DFT results

W5Mo (Cmmm)
functional: PBE
a-axis length: 3.178 angstrom
unit-cell parameter b: 4.501 angstrom
unit-cell edge length c: 13.47 angstrom
volumetric mass density: 17.50 g/cm^3
average distance from each atom to its closest neighbor: 2.748 angstrom
closest atom–atom distance: 2.743 angstrom

LaScGe (I4/mmm), (100) surface, 8.6 Å film
functional: r2SCAN
mean density of states in a window of roughly ±0.2 eV centred on EF: 1.340 states/eV per atom